Computed values

4H-SiC (P63mc), As on Si's site next to Si on C's site, 4H polytype, charge 0, spin 1/2, on the hexagonal site of C and the quasi-cubic site of Si, about Cs symmetry, nucleus: Si with 4 C at 1.86 to 1.89 Å, 2.81 Å from the atom with the most spin, mean of 2 alike by r²SCAN on HSE06 geometries (remark: this charge is never the stable one; the isotropic part lacks core polarization) => isotropic ²⁹Si hyperfine parameter A_iso -16.0 MHz, anisotropic part b of the silicon-29 hyperfine interaction (where A∥ = a + 2b) -0.47 MHz
diamond cubic silicon (Fd-3m, cubic), Bi-vacancy complex (V_Si–Bi_Si), charge 0, spin 1/2, about Cs symmetry, nucleus: Si with 3 Si at 2.34 to 2.35 Å and 1 Bi at 2.71 Å, 4.57 Å from the atom with the most spin by DD-PBE0 on HSE06 geometries (remark: the ground state is unsure; may be spin-contaminated; rough, as it's sensitive to the k-mesh; the isotropic part lacks core polarization) => isotropic ²⁹Si hyperfine parameter A_iso 25.6 MHz, anisotropic part b of the silicon-29 hyperfine interaction (where A∥ = a + 2b) 8.02 MHz